Simulation summary

We ran r2SCAN meta-GGA on a (110)-oriented surface of TiMnFePt (space group F$\bar{4}$3m) (6.4 Å film) (remark: doubtful) and found that its work function is 4.44 eV. We ran N12 on a (100)-oriented surface of Y$_{2}$RhAl$_{4}$Ge$_{2}$ (space group I4/mmm) (8.3 Å film) and found that its work function is 3.73 eV. We ran r2SCAN meta-GGA on a (100)-oriented surface of PtB (space group I4/mmm) (7.6 Å film) and found that its work function is 5.12 eV. We ran r2SCAN meta-GGA on the (110) surface of TaFeRhZn (space group F-43m) (4.2 Å film) and found that its work function is 4.54 eV. We ran HSE06 hybrid DFT on a (10$\bar{1}$0)-oriented surface of MgSc$_{4}$PtCu$_{2}$ (space group R$\bar{3}$m) (6.7 Å film) and found that its work function is 3.37 eV. When the (110) surface of FePt5Zn4 (space group P4/mmm) (6.0 Å film) is calculated with DFT (PBEsol), the work function is 4.94 eV. We ran optPBE-vdW on a (10$\bar{1}$0)-oriented surface of Ni$_{6}$Ge$_{2}$Si (space group P$\bar{6}$2m) (22.2 Å film) and found that its work function is 5.01 eV. When a (110)-oriented surface of V$_{2}$Mo (space group I4/mmm) (6.4 Å film) is calculated with r2SCAN+SOC, the work function is 4.84 eV. When a (100)-oriented surface of Fr$_{2}$PtH$_{2}$ (space group I4/mmm) (6.6 Å film) is calculated with DFT (PBEsol), the work function is 2.47 eV. When the (100) surface of CuClI (space group P-1) (12.0 Å film) is calculated with DFT-LDA, the work function is 6.30 eV. We ran v2-sregTM on a (11$\bar{2}$0)-oriented surface of NiAs-type TiSe (space group P6$_{3}$/mmc) (10.1 Å film) and found that its work function is 3.93 eV. When a (110)-oriented surface of ScNi$_{2}$Sb (space group Fm$\bar{3}$m) (8.7 Å film) is calculated with DFT-LDA, the work function is 3.90 eV. When a (100)-oriented surface of Hf$_{2}$Ni$_{2}$Sn (space group P4$_{2}$/mnm) (7.0 Å film) is calculated with HSE06 hybrid DFT, the work function is 3.82 eV. When the (100) surface of PdNi2 (space group Immm) (3.9 Å film) is calculated with DFT (PBEsol), the work function is 4.68 eV. When a (11$\bar{2}$0)-oriented surface of Zr$_{2}$NiAsP (space group P6$_{3}$/mmc) (3.8 Å film) is calculated with HSE06 hybrid DFT, the work function is 4.08 eV. We ran DFT (PBEsol) on a (001) surface slab of LaIrGe$_{2}$ (about 9 Å thick) and found that its work function is 4.06 eV. We ran DFT (PBEsol) on a (110)-oriented surface of Sr$_{2}$Au$_{2}$Bi (space group Cmmm) (9.0 Å film) and found that its work function is 2.59 eV. When a (110)-oriented surface of Ti$_{4}$TaAl$_{5}$ (space group P2/m) (10.3 Å film) is calculated with optB88-vdW, the work function is 4.00 eV. We ran HSE06 hybrid DFT on a (110)-oriented surface of In$_{2}$SbSe (space group P4/mmm) (8.9 Å film) (remark: doubtful) and found that its work function is 4.25 eV. When a (11$\bar{2}$0)-oriented surface of TaMoN (space group R3m) (5.9 Å film) is calculated with r2SCAN+SOC, the work function is 3.29 eV. We ran DFT (PBEsol) on a (110)-oriented surface of MnCo$_{2}$Al (space group Fm$\bar{3}$m) (6.0 Å film) and found that its work function is 4.79 eV. When a (11$\bar{2}$0)-oriented surface of Sc$_{2}$SeS (space group R3m) (10.9 Å film) is calculated with DFT (PBEsol), the work function is 3.23 eV. We ran DFT (PBEsol) on the (101) surface of TiTa2Ru5Al2 (space group P4/mmm) (12.1 Å film) and found that its work function is 4.07 eV. When a (110)-oriented surface of Y$_{5}$ScCu$_{4}$ (space group P4/mmm) (4.8 Å film) is calculated with DFT (PBEsol), the work function is 3.07 eV.